First-principles data

ZrNi$_6$Ge$_6$ (space group P6/mmm) by DFT-r2SCAN -> c$_{33}$ 388.6 GPa, c$_{44}$ 67.65 GPa, Poisson's ratio ν$_H$ in the Hill approximation 0.315, longitudinal wave velocity of the polycrystalline aggregate 5.534 km s⁻¹, shear sound speed (polycrystalline) 2.874 km s⁻¹, θ$_D$ from the mean sound velocity 404.3 K
Hg$_2$SO$_4$ (space group P2/c), (001) in-plane biaxial strain of +2.4%, no out-of-plane cell relaxation by rev-vdW-DF2 -> calculated bandgap energy 1.71 eV